First-principles data

| Compound | System | Theory | Remark | Lower limit of log_10[R$_{uptake}$(Ru(0001))/R$_{uptake}$(ZnO)] at 150 °C | Lower limit of log_10[R$_{uptake}$(Ru(0001))/R$_{uptake}$(ZnO)] at 250 °C | Lower limit of log_10[R$_{uptake}$(Ru(0001))/R$_{uptake}$(ZnO)] at 350 °C | Orders of magnitude by which uptake on Ru(0001) is faster than on ZnO at 150 °C, upper limit | Orders of magnitude by which uptake on Ru(0001) is faster than on ZnO at 250 °C, upper limit | Orders of magnitude by which uptake on Ru(0001) is faster than on ZnO at 350 °C, upper limit |
|---|---|---|---|---|---|---|---|---|---|
| bare Ru(0001) versus hydroxylated wurtzite ZnO(0001), with 5.6 bridging OH per nm² | initial uptake of bis(cyclopentadienyl)ruthenium with no inhibitor, precursor at 10 Pa | transition-state theory on r²SCAN+rVV10 (no better than guessing on published processes) | this method missed its lab check on sticking probabilities; first steps on ideal surfaces, not a film's selectivity; the limits are for a further step that takes 1 s or no time; this approach missed its lab check on selectivity; uptake on Ru(0001) may be too high | 13.2 | 11.6 | 10.4 | 16.9 | 14.0 | 12.4 |